First-principles data

Q: What does HSE06 on r2SCAN geometries give for an In atom (neighbours O at 2.03, 2.12, 2.13 and 2.29 Å; H at 1.88 Å; nearest metal In at 3.10 Å; 1.88 Å from the defect) at an O vacancy holding one H (charge 0; as H on metal; the missing O was bonded to 3 In; nearest metals In at 2.3 Å, In at 2.3 Å, In at 3.0 Å, Zn at 3.2 Å and Ga at 3.2 Å) in amorphous InGaZnO4 of low density (4.75 g/cm³) (remark: a learned potential made the glass; this form is never the stable one in HSE06)?
A: The l = 0 component of the spin population in the atom's PAW augmentation sphere is -0.001 electrons, the p-projected spin density integrated over the atomic PAW sphere is 0.001 electrons and the net spin of d character in the atom's projector augmented-wave sphere is 0.001 electrons.